formula, symmetry, case, functional, remark, result, measured
hexagonal LiGaC, #194, -, PET-OMAD-S (machine-learned potential), -, Hill shear modulus 45.46 GPa; Young's modulus E in the Hill approximation 114.9 GPa; elastic stiffness coefficient c11 278.5 GPa; elastic stiffness coefficient c12 148.7 GPa; elastic stiffness coefficient c13 -2.27 GPa; elastic stiffness coefficient c33 83.31 GPa, -
tetragonal AuInGa4Se8, #111, -, PBEsol0, -, calculated E_gap 1.5 eV, -
tetragonal Zr2NbGe2, #127, -, r2SCAN, -, volumetric mass density 7.545 g cm⁻³; average nearest-neighbor distance 2.658 Å; lattice parameter a 6.983 Å; cell parameter along the c axis 3.797 Å; average Zr-site bond length (6 nearest neighbors) 2.813 Å, -
monoclinic S, #15, -, TPSSh, -, calculated E_gap 3.0 eV, "S (orthorhombic, Fddd): band gap = 2.6 eV"
Mg2C3, Pnnm, -, HSE06+BSE, -, binding energy Eb of the lowest-energy direct exciton 0.676 eV; optical gap (lowest bright exciton) 3.048 eV; E_onset (α = 10 μm⁻¹) 2.887 eV; optical reflectance for 589 nm light 19.64 %; refractive index at a wavelength of 589 nm 2.592, -
tetragonal ScAgSi2, #129, -, HSE06, -, average volume per atom 17 Å³ per atom, -
Ba2Ag4Sn3P, P-4m2, +1.5% shear strain between [110] and [001], SevenNet-0 (machine-learned potential), -, strain-induced change in total energy -0.604 meV atom⁻¹; τ_shear 0.100 GPa, -
Ba3BiAs4, Immm, "+2.25% uniaxial strain along [001], other dimensions held", r2SCAN, doubtful, average DOS within approximately ±0.2 eV of the Fermi level 0.315 states/eV per atom, -